Relaxed structures from a DFT study of Na at the Σ9 (114)[1-10] symmetric tilt grain boundary in bcc Mo

They can include metastable forms and reference structures, such as a clean host or a free molecule. Learned potentials proposed many of the starting structures, and made any amorphous part.

A periodic cell (143 Mo and 1 Na atoms), relaxed in r2SCAN with the first 20 atoms held:
144
Lattice="8.9117 0 0 0 9.4523 0 0 0 27.2938" pbc="T T T"
Mo 1.114 3.699 0.082
Mo 5.57 3.699 0.082
Mo 3.342 8.425 0.082
Mo 7.798 8.425 0.082
Mo 1.114 1.07 0.304
Mo 5.57 1.07 0.304
Mo 3.342 5.796 0.304
Mo 7.798 5.796 0.304
Mo 3.342 3.192 1.466
Mo 7.798 3.192 1.466
Mo 1.114 7.918 1.466
Mo 5.57 7.918 1.466
Mo 3.342 0.528 25.355
Mo 7.798 0.528 25.355
Mo 1.114 5.255 25.355
Mo 5.57 5.255 25.355
Mo 3.342 3.078 26.033
Mo 7.798 3.078 26.033
Mo 1.114 7.804 26.033
Mo 5.57 7.804 26.033
Mo 3.342 0.625 2.086
Mo 7.799 0.625 2.086
Mo 1.115 5.35 2.086
Mo 5.57 5.352 2.085
Mo 1.115 2.661 2.86
Mo 5.572 2.66 2.858
Mo 3.343 7.386 2.857
Mo 7.8 7.385 2.857
Mo 1.116 0.06 3.552
Mo 5.571 0.059 3.554
Mo 3.344 4.786 3.555
Mo 7.799 4.785 3.555
Mo 3.343 2.127 4.345
Mo 7.799 2.127 4.346
Mo 1.115 6.854 4.347
Mo 5.571 6.853 4.346
Mo 1.115 4.252 5.045
Mo 5.571 4.25 5.045
Mo 3.344 8.978 5.044
Mo 7.799 8.978 5.044
Mo 1.116 1.62 5.809
Mo 5.572 1.621 5.807
Mo 3.345 6.346 5.806
Mo 7.798 6.346 5.806
Mo 3.343 3.73 6.523
Mo 7.8 3.73 6.523
Mo 1.115 8.456 6.518
Mo 5.571 8.457 6.519
Mo 3.343 1.086 7.312
Mo 7.798 1.087 7.312
Mo 1.115 5.81 7.314
Mo 5.571 5.811 7.318
Mo 1.115 3.199 8.015
Mo 5.57 3.199 8.02
Mo 3.34 7.925 8.016
Mo 7.801 7.924 8.016
Mo 1.115 0.575 8.771
Mo 5.57 0.571 8.765
Mo 3.338 5.297 8.768
Mo 7.802 5.297 8.768
Mo 3.345 2.693 9.493
Mo 7.797 2.693 9.493
Mo 1.115 7.414 9.48
Mo 5.571 7.413 9.487
Mo 3.347 0.023 10.266
Mo 7.795 0.023 10.266
Mo 1.115 4.755 10.287
Mo 5.571 4.753 10.297
Mo 1.115 2.133 10.983
Mo 5.572 2.132 10.978
Mo 3.346 6.879 10.977
Mo 7.799 6.88 10.977
Mo 3.387 4.196 11.686
Mo 7.756 4.196 11.686
Mo 1.116 8.896 11.682
Mo 5.572 8.919 11.692
Mo 3.354 1.604 12.371
Mo 7.79 1.603 12.371
Mo 1.117 6.386 12.376
Mo 5.572 6.388 12.378
Mo 1.117 0.881 13.732
Mo 5.572 0.994 13.727
Na 1.115 3.666 13.732
Mo 3.373 5.782 13.74
Mo 7.772 5.781 13.74
Mo 5.566 3.627 13.861
Mo 3.341 8.371 13.95
Mo 7.794 8.37 13.952
Mo 3.345 1.539 15.115
Mo 7.795 1.537 15.115
Mo 1.115 6.293 15.139
Mo 5.57 6.299 15.115
Mo 3.382 4.126 15.791
Mo 7.757 4.125 15.791
Mo 1.113 8.814 15.771
Mo 5.569 8.837 15.764
Mo 1.114 2.066 16.505
Mo 5.569 2.05 16.512
Mo 3.345 6.787 16.536
Mo 7.794 6.787 16.535
Mo 1.113 4.668 17.221
Mo 5.57 4.66 17.195
Mo 3.344 9.392 17.215
Mo 7.794 9.392 17.216
Mo 3.346 2.601 18.008
Mo 7.794 2.601 18.007
Mo 1.114 7.325 18.019
Mo 5.57 7.322 18.01
Mo 1.113 0.481 18.705
Mo 5.569 0.475 18.713
Mo 3.337 5.202 18.727
Mo 7.803 5.202 18.726
Mo 1.114 3.098 19.473
Mo 5.571 3.1 19.468
Mo 3.339 7.83 19.478
Mo 7.801 7.83 19.478
Mo 3.342 0.991 20.182
Mo 7.797 0.991 20.183
Mo 1.114 5.716 20.185
Mo 5.57 5.714 20.178
Mo 3.342 3.633 20.98
Mo 7.799 3.633 20.98
Mo 1.115 8.36 20.98
Mo 5.571 8.362 20.978
Mo 1.114 1.519 21.681
Mo 5.57 1.52 21.683
Mo 3.345 6.248 21.69
Mo 7.796 6.247 21.69
Mo 1.115 4.143 22.436
Mo 5.57 4.141 22.436
Mo 3.343 8.871 22.436
Mo 7.798 8.871 22.436
Mo 3.341 2.021 23.152
Mo 7.798 2.022 23.152
Mo 1.114 6.748 23.151
Mo 5.57 6.748 23.151
Mo 3.343 4.682 23.942
Mo 7.798 4.683 23.942
Mo 1.115 9.409 23.943
Mo 5.57 9.408 23.94
Mo 1.115 2.559 24.65
Mo 5.571 2.558 24.651
Mo 3.343 7.284 24.654
Mo 7.799 7.284 24.654

A periodic cell (143 Mo and 1 Na atoms), relaxed in r2SCAN with the first 20 atoms held:
144
Lattice="8.9117 0 0 0 9.4523 0 0 0 27.2938" pbc="T T T"
Mo 1.114 3.699 0.082
Mo 5.57 3.699 0.082
Mo 3.342 8.425 0.082
Mo 7.798 8.425 0.082
Mo 1.114 1.07 0.304
Mo 5.57 1.07 0.304
Mo 3.342 5.796 0.304
Mo 7.798 5.796 0.304
Mo 3.342 3.192 1.466
Mo 7.798 3.192 1.466
Mo 1.114 7.918 1.466
Mo 5.57 7.918 1.466
Mo 3.342 0.528 25.355
Mo 7.798 0.528 25.355
Mo 1.114 5.255 25.355
Mo 5.57 5.255 25.355
Mo 3.342 3.078 26.033
Mo 7.798 3.078 26.033
Mo 1.114 7.804 26.033
Mo 5.57 7.804 26.033
Mo 3.342 0.626 2.085
Mo 7.798 0.626 2.085
Mo 1.114 5.351 2.083
Mo 5.571 5.352 2.083
Mo 1.115 2.661 2.862
Mo 5.571 2.661 2.862
Mo 3.343 7.387 2.86
Mo 7.799 7.387 2.859
Mo 1.114 0.06 3.555
Mo 5.571 0.06 3.555
Mo 3.343 4.786 3.555
Mo 7.799 4.787 3.556
Mo 3.342 2.128 4.343
Mo 7.799 2.129 4.343
Mo 1.115 6.856 4.341
Mo 5.571 6.856 4.341
Mo 1.117 4.253 5.043
Mo 5.569 4.253 5.042
Mo 3.343 8.979 5.045
Mo 7.799 8.98 5.044
Mo 1.113 1.62 5.813
Mo 5.571 1.62 5.812
Mo 3.343 6.348 5.811
Mo 7.798 6.346 5.811
Mo 3.342 3.73 6.522
Mo 7.798 3.732 6.525
Mo 1.115 8.459 6.523
Mo 5.569 8.459 6.523
Mo 3.342 1.087 7.306
Mo 7.798 1.089 7.306
Mo 1.115 5.817 7.299
Mo 5.569 5.818 7.299
Mo 1.113 3.198 8.014
Mo 5.571 3.198 8.014
Mo 3.342 7.925 8.016
Mo 7.798 7.93 8.014
Mo 1.114 0.565 8.791
Mo 5.569 0.565 8.791
Mo 3.342 5.292 8.78
Mo 7.798 5.291 8.786
Mo 3.342 2.681 9.485
Mo 7.797 2.687 9.496
Mo 1.113 7.413 9.484
Mo 5.571 7.413 9.485
Mo 3.342 0.028 10.271
Mo 7.798 0.04 10.274
Mo 1.106 4.767 10.253
Mo 5.578 4.767 10.254
Mo 1.109 2.157 10.971
Mo 5.575 2.156 10.971
Mo 3.343 6.884 10.979
Mo 7.798 6.9 10.957
Mo 3.342 4.186 11.717
Mo 7.799 4.207 11.748
Mo 1.113 8.924 11.758
Mo 5.573 8.924 11.758
Mo 3.343 1.579 12.373
Mo 7.799 1.653 12.419
Mo 1.114 6.335 12.376
Mo 5.573 6.334 12.376
Mo 1.23 3.735 13.341
Mo 5.454 3.733 13.342
Mo 7.798 8.406 13.361
Mo 3.339 8.427 13.516
Mo 7.801 5.895 13.737
Mo 1.121 1.11 13.778
Mo 5.567 1.107 13.779
Mo 3.346 5.792 13.771
Mo 3.344 1.604 15.12
Mo 1.138 6.317 15.145
Mo 5.552 6.316 15.146
Mo 7.8 1.212 15.178
Na 7.798 3.906 15.407
Mo 3.344 4.139 15.796
Mo 1.153 8.836 15.785
Mo 5.533 8.836 15.787
Mo 1.123 2.061 16.544
Mo 5.563 2.061 16.543
Mo 3.343 6.817 16.507
Mo 7.799 6.804 16.491
Mo 1.123 4.682 17.233
Mo 5.562 4.68 17.233
Mo 3.342 9.401 17.218
Mo 7.797 9.351 17.279
Mo 3.343 2.6 18.01
Mo 7.799 2.575 17.994
Mo 1.117 7.325 18.021
Mo 5.569 7.324 18.022
Mo 1.128 0.473 18.735
Mo 5.557 0.473 18.736
Mo 3.343 5.2 18.71
Mo 7.798 5.189 18.68
Mo 1.114 3.11 19.478
Mo 5.57 3.11 19.477
Mo 3.342 7.821 19.476
Mo 7.798 7.827 19.484
Mo 3.342 0.993 20.184
Mo 7.798 0.997 20.185
Mo 1.106 5.716 20.192
Mo 5.579 5.717 20.192
Mo 3.343 3.636 20.972
Mo 7.798 3.631 20.975
Mo 1.112 8.364 20.987
Mo 5.573 8.364 20.987
Mo 1.116 1.525 21.688
Mo 5.569 1.525 21.688
Mo 3.342 6.244 21.676
Mo 7.798 6.24 21.671
Mo 1.113 4.147 22.438
Mo 5.571 4.147 22.438
Mo 3.343 8.87 22.437
Mo 7.798 8.87 22.441
Mo 3.342 2.024 23.15
Mo 7.798 2.023 23.147
Mo 1.115 6.747 23.157
Mo 5.57 6.747 23.157
Mo 3.343 4.681 23.941
Mo 7.799 4.679 23.938
Mo 1.115 9.411 23.945
Mo 5.57 9.411 23.945
Mo 7.799 7.281 24.646
Mo 1.114 2.558 24.655
Mo 5.571 2.558 24.655
Mo 3.343 7.281 24.65

A periodic cell (143 Mo and 1 Na atoms), relaxed in r2SCAN with the first 20 atoms held:
144
Lattice="8.9117 0 0 0 9.4523 0 0 0 27.2938" pbc="T T T"
Mo 1.114 3.699 0.082
Mo 5.57 3.699 0.082
Mo 3.342 8.425 0.082
Mo 7.798 8.425 0.082
Mo 1.114 1.07 0.304
Mo 5.57 1.07 0.304
Mo 3.342 5.796 0.304
Mo 7.798 5.796 0.304
Mo 3.342 3.192 1.466
Mo 7.798 3.192 1.466
Mo 1.114 7.918 1.466
Mo 5.57 7.918 1.466
Mo 3.342 0.528 25.355
Mo 7.798 0.528 25.355
Mo 1.114 5.255 25.355
Mo 5.57 5.255 25.355
Mo 3.342 3.078 26.033
Mo 7.798 3.078 26.033
Mo 1.114 7.804 26.033
Mo 5.57 7.804 26.033
Mo 3.344 0.62 2.089
Mo 7.799 0.623 2.083
Mo 1.116 5.349 2.085
Mo 5.57 5.348 2.085
Mo 1.116 2.653 2.856
Mo 5.572 2.654 2.856
Mo 3.344 7.379 2.861
Mo 7.8 7.378 2.865
Mo 1.117 0.054 3.552
Mo 5.572 0.054 3.553
Mo 3.344 4.776 3.556
Mo 7.801 4.776 3.557
Mo 3.344 2.119 4.346
Mo 7.8 2.118 4.349
Mo 1.117 6.844 4.34
Mo 5.571 6.843 4.34
Mo 1.116 4.241 5.041
Mo 5.574 4.242 5.041
Mo 3.344 8.965 5.045
Mo 7.8 8.966 5.039
Mo 1.118 1.611 5.807
Mo 5.571 1.611 5.807
Mo 3.344 6.328 5.82
Mo 7.801 6.324 5.823
Mo 3.345 3.717 6.529
Mo 7.801 3.713 6.525
Mo 1.114 8.444 6.513
Mo 5.576 8.443 6.513
Mo 3.345 1.069 7.308
Mo 7.8 1.073 7.309
Mo 1.109 5.794 7.3
Mo 5.58 5.795 7.3
Mo 1.117 3.187 8.013
Mo 5.572 3.188 8.013
Mo 3.344 7.898 8.016
Mo 7.8 7.903 8.005
Mo 1.128 0.545 8.758
Mo 5.561 0.544 8.758
Mo 3.345 5.268 8.787
Mo 7.8 5.261 8.811
Mo 7.801 2.642 9.493
Mo 3.345 2.66 9.49
Mo 1.119 7.388 9.475
Mo 5.572 7.388 9.474
Mo 7.801 9.421 10.224
Mo 3.345 0.01 10.269
Mo 1.125 4.744 10.259
Mo 5.565 4.744 10.258
Mo 1.122 2.118 10.955
Mo 5.571 2.117 10.954
Mo 3.347 6.873 10.99
Mo 7.802 6.863 10.999
Mo 3.346 4.18 11.692
Mo 1.15 8.884 11.688
Mo 5.542 8.884 11.69
Na 7.801 3.976 12.033
Mo 7.803 1.302 12.328
Mo 3.347 1.637 12.38
Mo 1.138 6.365 12.354
Mo 5.557 6.364 12.353
Mo 1.125 1.066 13.714
Mo 5.569 1.068 13.713
Mo 3.346 5.774 13.721
Mo 7.804 5.873 13.751
Mo 3.343 8.397 13.984
Mo 1.231 3.695 14.119
Mo 5.457 3.697 14.123
Mo 7.797 8.375 14.106
Mo 3.344 1.533 15.122
Mo 7.8 1.602 15.081
Mo 1.113 6.284 15.116
Mo 5.576 6.283 15.116
Mo 7.799 4.149 15.736
Mo 1.115 8.866 15.739
Mo 5.573 8.866 15.737
Mo 3.343 4.13 15.765
Mo 1.11 2.092 16.519
Mo 5.577 2.091 16.519
Mo 3.344 6.817 16.516
Mo 7.799 6.832 16.535
Mo 1.107 4.697 17.233
Mo 5.579 4.697 17.234
Mo 3.344 9.414 17.22
Mo 7.799 9.423 17.217
Mo 3.344 2.612 18.01
Mo 7.799 2.618 17.998
Mo 1.115 7.343 18.009
Mo 5.573 7.343 18.009
Mo 1.115 0.491 18.703
Mo 5.572 0.491 18.703
Mo 3.343 5.216 18.712
Mo 7.799 5.216 18.706
Mo 1.115 3.116 19.473
Mo 5.573 3.117 19.473
Mo 3.343 7.844 19.473
Mo 7.8 7.848 19.475
Mo 3.343 1.005 20.186
Mo 7.799 1.006 20.187
Mo 1.117 5.735 20.192
Mo 5.57 5.735 20.192
Mo 3.344 3.646 20.977
Mo 7.8 3.647 20.975
Mo 1.117 8.374 20.977
Mo 5.571 8.374 20.976
Mo 1.115 1.531 21.681
Mo 5.572 1.531 21.682
Mo 3.343 6.258 21.683
Mo 7.799 6.256 21.682
Mo 1.117 4.153 22.436
Mo 5.57 4.153 22.436
Mo 3.343 8.88 22.434
Mo 7.8 8.881 22.435
Mo 3.343 2.029 23.153
Mo 7.799 2.03 23.154
Mo 1.115 6.757 23.155
Mo 5.571 6.757 23.155
Mo 3.344 4.688 23.94
Mo 7.799 4.689 23.941
Mo 1.115 9.413 23.941
Mo 5.572 9.413 23.941
Mo 1.115 2.562 24.649
Mo 5.571 2.562 24.649
Mo 3.343 7.288 24.65
Mo 7.799 7.287 24.652

A periodic cell (144 Mo and 1 Na atoms), relaxed in r2SCAN with the first 20 atoms held:
145
Lattice="8.9117 0 0 0 9.4523 0 0 0 27.2938" pbc="T T T"
Mo 1.114 3.699 0.082
Mo 5.57 3.699 0.082
Mo 3.342 8.425 0.082
Mo 7.798 8.425 0.082
Mo 1.114 1.07 0.304
Mo 5.57 1.07 0.304
Mo 3.342 5.796 0.304
Mo 7.798 5.796 0.304
Mo 3.342 3.192 1.466
Mo 7.798 3.192 1.466
Mo 1.114 7.918 1.466
Mo 5.57 7.918 1.466
Mo 3.342 0.528 25.355
Mo 7.798 0.528 25.355
Mo 1.114 5.255 25.355
Mo 5.57 5.255 25.355
Mo 3.342 3.078 26.033
Mo 7.798 3.078 26.033
Mo 1.114 7.804 26.033
Mo 5.57 7.804 26.033
Mo 3.341 0.623 2.073
Mo 7.798 0.622 2.074
Mo 1.114 5.349 2.069
Mo 5.57 5.349 2.067
Mo 1.115 2.652 2.843
Mo 5.571 2.654 2.841
Mo 3.344 7.378 2.836
Mo 7.799 7.379 2.837
Mo 1.115 0.051 3.537
Mo 5.571 0.055 3.532
Mo 3.342 4.778 3.536
Mo 7.8 4.779 3.536
Mo 3.341 2.119 4.32
Mo 7.8 2.119 4.32
Mo 1.114 6.843 4.323
Mo 5.57 6.846 4.316
Mo 1.114 4.241 5.018
Mo 5.57 4.243 5.011
Mo 3.342 8.968 5.017
Mo 7.8 8.968 5.017
Mo 1.115 1.609 5.781
Mo 5.571 1.607 5.771
Mo 3.339 6.337 5.766
Mo 7.802 6.337 5.767
Mo 3.341 3.716 6.487
Mo 7.8 3.716 6.487
Mo 1.114 8.442 6.489
Mo 5.57 8.445 6.476
Mo 3.338 1.074 7.267
Mo 7.802 1.074 7.267
Mo 1.114 5.798 7.276
Mo 5.57 5.804 7.253
Mo 5.57 3.179 7.95
Mo 1.115 3.183 7.979
Mo 3.338 7.91 7.974
Mo 7.802 7.911 7.974
Mo 1.114 0.556 8.745
Mo 5.57 0.555 8.707
Mo 3.341 5.291 8.695
Mo 7.8 5.291 8.695
Mo 3.34 2.648 9.431
Mo 7.802 2.648 9.432
Mo 5.57 7.406 9.414
Mo 1.115 7.391 9.454
Mo 1.115 4.739 10.241
Mo 5.572 4.76 10.186
Mo 3.325 9.447 10.195
Mo 7.816 9.447 10.195
Mo 5.572 2.097 10.905
Mo 3.339 6.879 10.932
Mo 7.804 6.878 10.933
Mo 1.115 2.137 10.991
Mo 3.424 4.222 11.512
Mo 7.721 4.222 11.514
Mo 5.572 8.873 11.606
Mo 1.116 8.886 11.703
Mo 3.393 1.473 12.305
Mo 7.751 1.475 12.306
Mo 5.571 6.425 12.32
Mo 1.116 6.319 12.361
Mo 5.572 0.777 13.714
Mo 1.116 1.023 13.727
Mo 2.306 3.551 13.709
Na 5.571 3.633 13.733
Mo 8.843 3.557 13.714
Mo 3.392 5.87 13.741
Mo 7.751 5.871 13.742
Mo 3.325 8.383 14.039
Mo 7.815 8.384 14.037
Mo 1.114 6.223 15.133
Mo 3.389 1.478 15.192
Mo 7.75 1.478 15.191
Mo 5.568 6.337 15.184
Mo 1.113 8.824 15.761
Mo 5.569 8.808 15.85
Mo 3.412 4.157 15.964
Mo 7.726 4.157 15.964
Mo 1.114 2.085 16.486
Mo 5.57 2.041 16.568
Mo 3.333 6.792 16.577
Mo 7.806 6.791 16.578
Mo 1.114 4.661 17.265
Mo 5.569 4.681 17.309
Mo 3.326 9.378 17.269
Mo 7.813 9.377 17.269
Mo 1.113 7.311 18.033
Mo 3.34 2.574 18.072
Mo 7.8 2.574 18.071
Mo 5.57 7.327 18.073
Mo 1.114 0.472 18.728
Mo 5.569 0.469 18.762
Mo 3.343 5.211 18.8
Mo 7.797 5.211 18.8
Mo 1.114 3.096 19.501
Mo 5.57 3.089 19.526
Mo 3.338 7.828 19.514
Mo 7.801 7.829 19.514
Mo 3.337 0.99 20.22
Mo 7.802 0.99 20.22
Mo 1.114 5.715 20.22
Mo 5.569 5.719 20.238
Mo 3.341 3.629 21.015
Mo 7.799 3.629 21.015
Mo 1.115 8.358 21
Mo 5.571 8.36 21.012
Mo 1.113 1.515 21.705
Mo 5.57 1.514 21.714
Mo 3.338 6.25 21.724
Mo 7.802 6.25 21.724
Mo 1.114 4.139 22.458
Mo 5.57 4.141 22.462
Mo 3.34 8.869 22.458
Mo 7.799 8.869 22.458
Mo 3.34 2.02 23.173
Mo 7.799 2.02 23.173
Mo 1.114 6.747 23.17
Mo 5.571 6.748 23.176
Mo 3.342 4.681 23.96
Mo 7.799 4.68 23.96
Mo 1.114 9.405 23.953
Mo 5.57 9.409 23.959
Mo 1.115 2.555 24.664
Mo 5.57 2.556 24.666
Mo 3.343 7.283 24.67
Mo 7.798 7.282 24.67

A periodic cell (144 Mo atoms), relaxed in r2SCAN with the first 20 atoms held:
144
Lattice="8.9117 0 0 0 9.4523 0 0 0 27.2938" pbc="T T T"
Mo 1.114 3.699 0.082
Mo 5.57 3.699 0.082
Mo 3.342 8.425 0.082
Mo 7.798 8.425 0.082
Mo 1.114 1.07 0.304
Mo 5.57 1.07 0.304
Mo 3.342 5.796 0.304
Mo 7.798 5.796 0.304
Mo 3.342 3.192 1.466
Mo 7.798 3.192 1.466
Mo 1.114 7.918 1.466
Mo 5.57 7.918 1.466
Mo 3.342 0.528 25.355
Mo 7.798 0.528 25.355
Mo 1.114 5.255 25.355
Mo 5.57 5.255 25.355
Mo 3.342 3.078 26.033
Mo 7.798 3.078 26.033
Mo 1.114 7.804 26.033
Mo 5.57 7.804 26.033
Mo 3.342 0.624 2.079
Mo 7.799 0.623 2.079
Mo 1.114 5.35 2.075
Mo 5.57 5.35 2.072
Mo 5.571 2.655 2.849
Mo 3.344 7.381 2.844
Mo 7.798 7.381 2.845
Mo 1.115 2.654 2.852
Mo 1.116 0.052 3.547
Mo 5.571 0.057 3.543
Mo 3.343 4.781 3.542
Mo 7.8 4.782 3.542
Mo 3.341 2.12 4.33
Mo 7.8 2.121 4.33
Mo 1.115 6.846 4.332
Mo 5.571 6.851 4.325
Mo 1.115 4.243 5.027
Mo 5.571 4.247 5.019
Mo 3.343 8.97 5.03
Mo 7.801 8.97 5.03
Mo 1.116 1.608 5.798
Mo 5.572 1.605 5.79
Mo 3.339 6.34 5.781
Mo 7.804 6.341 5.782
Mo 3.341 3.72 6.497
Mo 7.803 3.719 6.497
Mo 1.115 8.445 6.51
Mo 5.571 8.446 6.498
Mo 3.341 1.075 7.286
Mo 7.801 1.074 7.287
Mo 1.116 5.803 7.293
Mo 5.572 5.814 7.264
Mo 1.116 3.189 7.992
Mo 5.572 3.186 7.958
Mo 3.341 7.919 7.998
Mo 7.802 7.918 7.998
Mo 3.342 5.296 8.714
Mo 7.801 5.296 8.714
Mo 5.571 0.545 8.756
Mo 1.116 0.554 8.774
Mo 3.339 2.655 9.444
Mo 7.805 2.655 9.445
Mo 1.116 7.393 9.48
Mo 5.572 7.415 9.454
Mo 5.574 4.772 10.171
Mo 3.341 9.442 10.232
Mo 7.803 9.442 10.232
Mo 1.116 4.743 10.267
Mo 5.573 2.124 10.892
Mo 1.117 2.149 10.998
Mo 3.357 6.878 10.952
Mo 7.787 6.877 10.952
Mo 3.475 4.215 11.544
Mo 7.675 4.213 11.546
Mo 1.116 8.867 11.734
Mo 5.573 8.936 11.827
Mo 3.377 1.493 12.293
Mo 7.768 1.496 12.294
Mo 5.573 6.414 12.339
Mo 1.117 6.293 12.372
Mo 1.115 1.046 13.738
Mo 5.573 1.347 13.738
Mo 2.312 3.556 13.723
Mo 8.84 3.561 13.737
Mo 3.42 5.844 13.74
Mo 7.728 5.844 13.74
Mo 3.402 8.443 13.883
Mo 7.737 8.443 13.875
Mo 1.116 6.229 15.111
Mo 3.372 1.476 15.205
Mo 7.768 1.474 15.206
Mo 5.571 6.339 15.159
Mo 5.569 8.873 15.648
Mo 1.114 8.814 15.731
Mo 3.466 4.156 15.936
Mo 7.67 4.155 15.936
Mo 1.114 2.095 16.491
Mo 3.353 6.806 16.54
Mo 7.787 6.805 16.541
Mo 5.57 2.068 16.591
Mo 1.114 4.673 17.229
Mo 3.338 9.375 17.243
Mo 7.801 9.374 17.245
Mo 5.569 4.698 17.324
Mo 1.114 7.321 18.006
Mo 5.57 7.338 18.042
Mo 3.337 2.585 18.057
Mo 7.803 2.585 18.056
Mo 1.114 0.475 18.708
Mo 5.569 0.466 18.726
Mo 3.34 5.22 18.781
Mo 7.801 5.22 18.78
Mo 1.114 3.105 19.492
Mo 5.57 3.101 19.525
Mo 3.338 7.837 19.488
Mo 7.801 7.837 19.489
Mo 3.34 0.993 20.204
Mo 7.8 0.992 20.204
Mo 1.114 5.722 20.2
Mo 5.57 5.732 20.228
Mo 3.34 3.635 21.004
Mo 7.801 3.634 21.003
Mo 1.115 8.362 20.983
Mo 5.571 8.364 20.997
Mo 1.114 1.517 21.691
Mo 5.57 1.514 21.7
Mo 3.338 6.254 21.71
Mo 7.803 6.254 21.709
Mo 1.115 4.144 22.45
Mo 3.341 8.871 22.446
Mo 7.798 8.872 22.446
Mo 5.571 4.146 22.457
Mo 3.34 2.022 23.166
Mo 7.799 2.021 23.166
Mo 1.114 6.75 23.161
Mo 5.571 6.753 23.168
Mo 1.114 9.406 23.947
Mo 3.341 4.683 23.954
Mo 7.8 4.683 23.953
Mo 5.57 9.411 23.951
Mo 1.115 2.555 24.657
Mo 5.571 2.558 24.659
Mo 3.343 7.285 24.663
Mo 7.798 7.284 24.664

A periodic cell (143 Mo and 1 Na atoms), relaxed in r2SCAN with the first 20 atoms held:
144
Lattice="8.9117 0 0 0 9.4523 0 0 0 27.2938" pbc="T T T"
Mo 1.114 3.699 0.082
Mo 5.57 3.699 0.082
Mo 3.342 8.425 0.082
Mo 7.798 8.425 0.082
Mo 1.114 1.07 0.304
Mo 5.57 1.07 0.304
Mo 3.342 5.796 0.304
Mo 7.798 5.796 0.304
Mo 3.342 3.192 1.466
Mo 7.798 3.192 1.466
Mo 1.114 7.918 1.466
Mo 5.57 7.918 1.466
Mo 3.342 0.528 25.355
Mo 7.798 0.528 25.355
Mo 1.114 5.255 25.355
Mo 5.57 5.255 25.355
Mo 3.342 3.078 26.033
Mo 7.798 3.078 26.033
Mo 1.114 7.804 26.033
Mo 5.57 7.804 26.033
Mo 3.341 0.627 2.091
Mo 7.8 0.627 2.091
Mo 1.114 5.353 2.097
Mo 5.571 5.353 2.092
Mo 1.115 2.667 2.86
Mo 5.571 2.663 2.861
Mo 3.344 7.394 2.861
Mo 7.799 7.394 2.862
Mo 1.116 0.065 3.567
Mo 5.571 0.067 3.559
Mo 3.346 4.792 3.555
Mo 7.797 4.793 3.555
Mo 1.115 6.862 4.344
Mo 3.342 2.139 4.351
Mo 7.799 2.138 4.351
Mo 5.57 6.866 4.351
Mo 1.115 4.262 5.057
Mo 5.571 4.264 5.058
Mo 3.342 8.992 5.059
Mo 7.8 8.993 5.058
Mo 1.115 1.642 5.804
Mo 5.571 1.635 5.821
Mo 3.338 6.37 5.812
Mo 7.803 6.37 5.813
Mo 3.336 3.75 6.519
Mo 7.804 3.751 6.519
Mo 1.114 8.484 6.55
Mo 5.571 8.472 6.529
Mo 3.347 1.105 7.321
Mo 7.793 1.104 7.322
Mo 1.114 5.843 7.306
Mo 5.57 5.829 7.318
Mo 1.114 3.203 8.045
Mo 5.57 3.218 8.032
Mo 3.349 7.939 8.034
Mo 7.791 7.939 8.033
Mo 1.113 0.575 8.756
Mo 5.569 0.581 8.791
Mo 3.346 5.321 8.768
Mo 7.794 5.321 8.769
Mo 3.381 2.724 9.484
Mo 7.759 2.724 9.485
Mo 1.114 7.426 9.509
Mo 5.571 7.444 9.505
Mo 1.115 4.844 10.231
Mo 3.323 0.062 10.3
Mo 7.818 0.062 10.3
Mo 5.57 4.791 10.274
Mo 5.571 2.169 11.01
Mo 3.356 6.904 11.008
Mo 7.787 6.904 11.008
Na 1.115 2.25 11.112
Mo 3.366 4.2 11.682
Mo 7.776 4.2 11.683
Mo 1.116 8.886 11.733
Mo 5.571 8.916 11.712
Mo 3.423 1.633 12.424
Mo 7.721 1.632 12.424
Mo 1.116 6.339 12.373
Mo 5.573 6.358 12.384
Mo 1.117 0.999 13.732
Mo 5.572 0.992 13.74
Mo 3.35 5.729 13.722
Mo 7.796 5.728 13.722
Mo 3.355 8.343 13.921
Mo 7.781 8.342 13.925
Mo 5.568 3.646 14.002
Mo 1.114 3.65 14.063
Mo 3.334 1.516 15.13
Mo 7.806 1.516 15.13
Mo 5.57 6.239 15.117
Mo 1.115 6.25 15.105
Mo 3.34 4.083 15.743
Mo 7.799 4.083 15.742
Mo 1.113 8.813 15.732
Mo 5.57 8.8 15.754
Mo 1.113 2.044 16.517
Mo 5.569 2.041 16.509
Mo 3.339 6.769 16.514
Mo 7.8 6.769 16.514
Mo 5.569 4.645 17.213
Mo 1.114 4.651 17.219
Mo 3.339 9.37 17.21
Mo 7.8 9.37 17.21
Mo 3.342 2.578 18.008
Mo 7.799 2.579 18.008
Mo 1.114 7.301 18.001
Mo 5.57 7.302 18.004
Mo 1.114 0.454 18.701
Mo 5.57 0.454 18.705
Mo 3.343 5.181 18.702
Mo 7.797 5.181 18.702
Mo 1.114 3.084 19.467
Mo 5.57 3.083 19.467
Mo 3.343 7.809 19.466
Mo 7.798 7.809 19.465
Mo 3.342 0.973 20.18
Mo 7.799 0.973 20.18
Mo 1.114 5.703 20.184
Mo 5.57 5.701 20.183
Mo 3.342 3.621 20.976
Mo 7.799 3.621 20.976
Mo 1.115 8.348 20.973
Mo 5.571 8.347 20.973
Mo 1.115 1.507 21.681
Mo 5.57 1.509 21.681
Mo 3.342 6.234 21.679
Mo 7.798 6.235 21.679
Mo 1.115 4.134 22.433
Mo 5.571 4.134 22.432
Mo 3.343 8.86 22.433
Mo 7.798 8.86 22.433
Mo 3.342 2.015 23.15
Mo 7.798 2.015 23.15
Mo 1.114 6.742 23.151
Mo 5.57 6.741 23.151
Mo 3.342 4.676 23.94
Mo 7.799 4.677 23.939
Mo 1.115 9.402 23.937
Mo 5.571 9.402 23.938
Mo 1.115 2.553 24.65
Mo 5.571 2.554 24.65
Mo 3.343 7.28 24.649
Mo 7.798 7.279 24.649
